DFT results

HSE06@PBE predicts that KNaSbNbO6 (Pmmm) has a calculated energy band gap of 3.18 eV. HSE06+D4 gives a two-dimensional (2D) nanosheet of Bi2Te3 a calculated energy band gap of 1.43 eV.